Calculations on La₂Rh₂PdGe₃ (space group Amm2) with PET-MAD-S 1.6 (machine-learned potential) (remark: without LO-TO splitting) yield a top zone-centre optical mode of 231 cm⁻¹. Calculations on B20 RuSi (+1.6% uniaxial strain along [110]) with PET-OMAD-S (machine-learned potential) yield a V/N of 13.0 Å³/atom. With r2SCAN+D3(BJ)-ATM, we obtain for K₂In₃ (space group I4/mmm) a V/N of 35.1 Å³/atom. With r²SCAN, we obtain for ordered Sn₀.₅Ge₀.₅In₂Se₄ (space group R3m) an enthalpy of formation of -0.50 eV atom⁻¹.